DFT results

According to RPBE, a single Mo adatom at a close-packed Mo(110) step with Ti occupying half of the edge sites in alternation (remark: the adatom is metastable, as it's lower once it enters or rearranges the surface; the added element's arrangement is assumed) has an E_step − E_terrace (adatom at the lower step edge) of -0.663 eV.
At the DFT-PBEsol level, polar orthorhombic Hf0.5Zr0.5O2 (space group 29) with cation-site Gd at 18.8% and compensating O vacancies on 4.69% of the O sublattice (cell and ions relaxed to zero stress, single Hf13Zr13Gd6O61 SQS cell) (remark: the polar phase is strongly distorted; a more distorted form of the stress-free polar phase is lower) shows a one third of the trace of the static dielectric tensor at fixed strain of 26.9, a low-frequency dielectric constant along [100], the long axis, at constant strain of 22.6, a low-frequency dielectric constant along [010], clamped cell of 26.1 and an ε33^S (static, polar axis c) of 32.2.
At the ωB97M-V//ωB97X-D3(BJ) level, the gas-phase dissociation TiCl(OMe)3⁺ → Ti(OMe)3⁺ + Cl (remark: not checked against measurements) shows an energy change on dissociation at 0 K of 1.55 eV.
According to HSE06 + Boltzmann transport with a constant mean free path, tetragonal P1 Pd5 Sn1 (P4/mmm) (crystal structure from r2SCAN) (remark: not checked against measurements) has a transverse Lorentz-force magnetoresistance Δρ/ρ (mean over three axes, B × MFP = 100 T nm) of 0.93 %, a transverse Lorentz-force magnetoresistance Δρ/ρ (mean over three axes, B × MFP = 1000 T nm) of 35 %, an orbital contribution to the longitudinal magnetoresistance at Bλ = 100 T nm, averaged over x, y and z of 0.57 % and an orbital contribution to the longitudinal magnetoresistance at Bλ = 1000 T nm, averaged over x, y and z of 16 %.
According to PBE0-D3(BJ)//ωB97X-D3(BJ), the dipolar dissociation (DD) channel e⁻ + SiHBr2I → I⁻ + [SiHBr2]⁺ + e⁻ (gas phase) (remark: not checked against measurements) has a 0 K thermochemical threshold energy of 7.78 eV.
According to B3LYP-D4/C-PCM with 12 explicit outer waters, [In(HP2O7)(OH)(H2O)3]⁻ in aqueous solution (octahedral, singlet, ligand bound by 2 phosphoryl O, protonated at phosphoryl O; ligand, in any protonation state: pyrophosphate) has a ⟨r(In–O_phosphoryl)⟩ of 2.188 Å, a mean In–O(hydroxo) distance of 2.079 Å, an average In–OH₂ bond length of 2.256 Å, a number of hydrogen bonds accepted from the solute by outer-shell water molecules of 6 and a no. of H-bonds accepted from outer H₂O of 8.
At the scalar-relativistic MP2 level, an isolated neutral Cl–Pt atom pair (collision: head-on, energy: CM frame, electronic state: lowest found) (remark: not checked against measurements) shows a turning-point distance for a collision energy of 300 eV of 0.837 Å and a turning-point distance for a collision energy of 1000 eV of 0.604 Å.
According to DFT (LDA), Ca/Ta co-substituted anatase TiO2 with 1 Ca and 2 Ta on the Ti sublattice per 16 f.u. (space group P1, fully optimized lattice, most stable atomic arrangement found, axes referred to ideal anatase with a ≤ b) (remark: the same calculation in PBEsol on the r2SCAN+rVV10 structure missed its lab check) has a high-frequency dielectric constant along a of 6.43, an ε∞ along b of 6.39 and an optical dielectric constant along the c axis of 5.83.
At the DFT (r2SCAN) level, wurtzite Zn0.67Mg0.33O with Sc on 4.17% of the cation sites and compensating vacancies on 2.08% of the cation sites (stress-free, one quasi-random Zn29Mg16Sc2O48 cell, single domain) (remark: not checked against measurements) shows a 31 component of the piezoelectric stress tensor e of -0.53 C/m2, a 15 component of the piezoelectric stress tensor e of -0.40 C/m2 and a clamped-film piezoelectric coefficient e31,f of -1.77 C/m2.
At the LAK on r²SCAN geometries level, an In atom (bonded to 6 O; 3.53 Å from the defect) at an O vacancy holding one H (charge +1; as H on metal; the missing O was bonded to 2 Ga and 1 Zn; nearest metals Ga at 1.7 Å, Ga at 1.9 Å, Zn at 2.0 Å, In at 3.2 Å and Zn at 3.4 Å) in amorphous multicomponent oxide with In, Ga and Zn cations in a mole ratio of 1:1:2 (remark: such values missed their lab check, which had only other elements; a learned potential made the glass) shows a ¹¹⁵In quadrupolar coupling constant C_Q of 174 MHz.
At the PBE0-D3(BJ)/SMD//B3LYP-D4 level, the aqueous cleavage of the Zn-O bond of Zn(OH)(H2O)2-OZn(OH)(H2O)2 (a cluster model of an oxide of In, Ga, Zn or Sn, such as IGZO or ITO) by water (neat H₂O, hydrolytic route, 3 added explicit H₂O) (remark: this method missed its lab check; includes the metal's uptake of water; the metal may hold too few waters; forms with a further bridge, which can be much lower, were left out) shows a ΔG(separated reactants → reactant complex) at 25 °C of -19.4 kJ/mol, a transition-state Gibbs energy with respect to the separated reactants (Zn–O scission, 25 °C) of 20.6 kJ/mol and a Gibbs free energy of the product complex relative to the separated reactants at 25 °C of -8.9 kJ/mol.
At the PBEsol + non-self-consistent spin-orbit coupling on rescaled r²SCAN geometries level, an isolated 0.72 nm thick (010) slab of orthorhombic Pt1 Si1 (Pnma) (conduction along [001] at 300 K, 4 atomic planes thick) (remark: not checked against measurements) shows a width-normalized ballistic conductance at ΔEF = -0.2 eV of 2.91 G₀/nm, a width-normalized ballistic conductance at ΔEF = -0.1 eV of 3.21 G₀/nm, a width-normalized ballistic conductance at ΔEF = +0.1 eV of 3.19 G₀/nm and a width-normalized ballistic conductance at ΔEF = +0.2 eV of 3.09 G₀/nm.
At the LAK on r²SCAN geometries level, 3.0×10²¹ cm⁻³ B-doped SiC (polytype 4H, P63mc, Si-site dopant fraction 6.25%) (neutral impurity under periodic boundary conditions, hexagonal-layer site surrounded by 4 C, site-symmetry group 3m, cell held at the undoped r2SCAN lattice, without spin-orbit coupling) (remark: not checked against measurements; another form is close in energy, and other methods may prefer it) shows a depth of the Fermi level below the VBM (pristine host, same hole density, compensating jellium) of 0.336 eV.
According to r²SCAN+rVV10, chlorine-modified β-Si3N4(10-10), obtained from the clean surface by replacing 1.5 N/nm² with 3 Cl apiece (1.32 nm² supercell) (remark: a rebuilt layer, which a real surface needn't reach) has an E_VBM − E_vac for the upper half of the slab of -5.66 eV and an E_LUMO − E_vac for the upper half of the slab of -2.58 eV.
At the transition-state theory with Eckart tunneling on ωB97M-V//ωB97X-D3(BJ) level, the gas-phase reaction Hf(CH3O)3Cp + Si(NH2)4 → Hf(NHSi(NH2)3)(CH3O)3 + CpH (second reactant: a molecular model of an amino group; surface modeled: silicon nitride) (remark: not checked against measurements; another of the model's groups binds in the highest saddle, which may lie too low) shows a log10 of the per-collision reaction probability at 100 °C in the high-pressure limit of -14.4, a log10 of the per-collision reaction probability at 200 °C in the high-pressure limit of -12.8, a log10 of the per-collision reaction probability at 300 °C in the high-pressure limit of -11.8 and a log10 of the per-collision reaction probability at 400 °C in the high-pressure limit of -11.0.
At the harmonic transition-state theory on optB88-vdW//rev-vdW-DF2 level, the surface reaction BCl3_ads → BCl2_ads + Cl_ads on single-crystal Ru(0001) (remark: the same calculation in rev-vdW-DF2 missed its lab check on barriers) shows a log10 of the rate constant of the forward reaction in s⁻¹ at 200 °C of 12.4, a log10 of the rate constant of the forward reaction in s⁻¹ at 300 °C of 12.4, a log10 of the rate constant of the forward reaction in s⁻¹ at 400 °C of 12.5, a log10 of the site-normalized backward rate constant in s⁻¹ at unit coverages, 300 °C of 4.4 and a log10 of the probability of reaction per surface impingement from the gas at 300 °C of 0.0.
At the RPBE level, a Rh self-interstitial in orthorhombic Rh1 Si1 (Pnma) (remark: the same calculation in r2SCAN missed its lab check on diffusion in compounds; a lower path may exist) shows an a-axis diffusion barrier of 1.81 eV, a Qa (E_f + Em), stoichiometric crystal at 300 °C of 4.83 eV, a migration barrier along c of 1.81 eV and an activation energy for diffusion along c (formation + migration), stoichiometric crystal at 300 °C of 4.83 eV.
At the r²SCAN+rVV10 level, cluster of 4 W atoms on Cu(100) (most stable structure located, not reacted with the substrate) (remark: this method missed its lab check) shows a per-atom dissociation energy of the supported cluster into isolated adatoms of 2.36 eV, an energy required to detach a single atom from the cluster onto the bare surface as an isolated adatom of 3.43 eV, a per-atom energy with the bulk metal as zero of 2.47 eV, a cohesive energy per atom of the adsorbed cluster, including its bonding to the surface, vs. free atoms (positive = bound) of 5.88 eV and a ΔE of fission into supported clusters of size 2 and 2 of 3.38 eV.
According to RPBE//rev-vdW-DF2, the loss of one Cl atom from adsorbed SiCl3I to the Ni/Si-terminated NiSi(111) surface, leaving SiCl2I* and Cl* (remark: not checked against measurements) has a surface reaction energy ΔE, each adsorbate in its own cell of -1.30 eV.
At the PBEsol (partly with r²SCAN force constants) + T-matrix and Boltzmann transport level, Si on the Al site in zinc blende AlAs (F-43m) (defect charge +1, conc. 1E20 cm-3, temp. 300 K, relaxation-time approx., w/o free-carrier scattering) (remark: the same calculation in r2SCAN missed its lab check on dopants that give free carriers; the defect's scattering is probably a little low) shows a phonon frequency at 50% cumulative lattice thermal conductivity of 1.8 THz and a Λph at 50% cumulative κph of 380 nm.
At the optB88-vdW//r²SCAN+rVV10 level, the reaction Ta(NMe2)5 → Ta(NMe2)4* + NMe2* (Ta(NMe2)5 = pentakis(dimethylamido)tantalum) on clean (100) surface of TiN (surface cell area 1.16 nm²) (remark: r2SCAN+rVV10 missed its lab check on barriers; crowded by its periodic images) shows a surface reaction barrier starting from the adsorbed state of 1.14 eV and a transition-state energy relative to the separated reactants of -0.65 eV.
According to ωB97X-D3(BJ), gaseous Al(OAc) (name: (acetato)aluminium) has an Al Hirshfeld charge of 0.24 e and a Hirshfeld charge on the acetato ligand of -0.24 e.
At the rev-vdW-DF2 level, ligand dissociation IrO(acac)* → acac* + IrO* on the (211) facet of Ir (acac: acetylacetonate) (remark: the barrier may be too low, as DFT didn't follow the whole path) shows an Ir–O distance in the transition state, breaking bond of 3.15 Å, a TS imaginary mode frequency with a frozen slab (absolute value) of 38 cm-1, a net Bader charge of the adsorbate at the transition state of -0.97 e and a ZPE correction to the forward barrier of -0.01 eV.
At the r²SCAN+rVV10 level, a zero-bias junction of w-Al0.67Sc0.33N(0001) with N-terminated TaN(111) on both sides (film thickness 8 cation layers, ordered zigzag chains of the minor cation, B1-TaN constrained to the film's in-plane lattice, abrupt junctions, one domain, polarization away from the junction considered) (remark: not checked against measurements; the electrode is strained by up to 5.4%; an electrode reconstructed) shows a distance along the interface normal from the film's last cations to the 1st electrode layer of 2.79 Å, a vertical buckling in the electrode's terminating layer at the interface of 0.28 Å, an electrode Bader charge (half nearest the interface) of 1.47 e/nm², an average Bader charge of the film's outermost N atoms of -2.01 e and a furthest extent of the film's nitrogen beyond its last cation layer towards the electrode of 0.67 Å.